Na2Fe2OTe2 [I4/mmm] by DFT (PBEsol) => transverse elastic wave velocity in the polycrystal 1.883 km/s, θ_D from the mean sound velocity 233.8 K
Ba2Y2Ag2S4TeSe [No. 38] by PET-MAD-S 1.6 (machine-learned potential) (remark: doubtful: the cell and its end members may not have kept one structure) => mixing energy relative to BaYAgS2Se and BaYAgS2Te in the Cmcm structure 6.118 meV/atom